{"formula": "trigonal SiC", "sg": "P3m1", "case": "biaxially strained by +1.2% in the (101̄0) plane", "xc": "EDIP (force field)", "strain energy Es [meV atom⁻¹]": 4.495, "mean in-plane stress (negative in compression) [GPa]": 5.698}
{"formula": "TiZrGe", "sg": "Cmcm", "case": "+2.4% biaxial strain in the (001) plane", "xc": "GGA-PBEsol", "strain energy Es [meV atom⁻¹]": 15.71, "mean in-plane stress (negative in compression) [GPa]": 5.779}
{"formula": "rhombohedral MoSeTe", "sg": "R3m", "case": "under +2.25% shear between [11̄00] and [112̄0]", "xc": "PET-OMat-S+D3(BJ) (machine-learned potential)", "strain energy Es [meV atom⁻¹]": 1.952, "shearing stress (τ) [GPa]": 1.264}
{"formula": "tetragonal Na₃Cl₂Br", "sg": "I4/mmm", "case": "(110) in-plane biaxial strain of +3%, no out-of-plane cell relaxation", "xc": "GGA-PBE", "strain energy Es [meV atom⁻¹]": 5.498, "mean in-plane stress (negative in compression) [GPa]": 1.321}
{"formula": "rhombohedral cadmium chloride (CdCl₂)", "sg": "R3̄m", "case": "under +3% shear between [11̄00] and [0001]", "xc": "optB88-vdW", "strain energy Es [meV atom⁻¹]": 0.496, "shearing stress (τ) [GPa]": 0.202}
{"formula": "zinc-blende HgSe", "sg": "F4̄3m", "case": "biaxially strained by -0.75% in the (001) plane", "xc": "PET-OMAD-S (machine-learned potential)", "strain energy Es [meV atom⁻¹]": 0.383, "mean in-plane stress (negative in compression) [GPa]": -0.276}
{"formula": "orthorhombic intermetallic CoPtNi", "sg": "Imm2", "case": "biaxially strained by +2% in the (001) plane", "xc": "EAM (force field)", "strain energy Es [meV atom⁻¹]": 7.976, "mean in-plane stress (negative in compression) [GPa]": 5.316}
{"formula": "tetragonal barium zirconium titanium oxide (Ba₂ZrTiO₆)", "sg": "P4/mmm", "case": "biaxially strained by -1.6% in the (110) plane", "xc": "GGA-PBE", "strain energy Es [meV atom⁻¹]": 7.763, "mean in-plane stress (negative in compression) [GPa]": -5.497}
{"formula": "monoclinic Zr₂Nb₃C₂N₃", "sg": "Cm", "case": "+3% strain applied along the [100] axis", "xc": "r²SCAN", "remark": "doubtful: it includes the strain energy of another functional's geometry", "strain energy Es [meV atom⁻¹]": 6.667}
{"formula": "monoclinic scandium aluminum oxide (ScAlO₃)", "sg": "Cm", "case": "biaxially strained by -2% in the (100) plane", "xc": "rigid-ion Morse (force field)", "strain energy Es [meV atom⁻¹]": 5.354, "mean in-plane stress (negative in compression) [GPa]": -3.890}
{"formula": "CoNi2Si6", "sg": "Immm", "case": "-1% biaxial strain in the (001) plane", "xc": "GFN1-xTB (tight binding)", "strain energy Es [meV atom⁻¹]": 1.293, "mean in-plane stress (negative in compression) [GPa]": -1.624}
{"formula": "orthorhombic SnSiO₄", "sg": "Cmmm", "case": "+0.5% strain applied along the [001] axis", "xc": "rigid-ion Morse (force field)", "strain energy Es [meV atom⁻¹]": 0.240, "uniaxial stress σ (positive in tension) [GPa]": 1.511}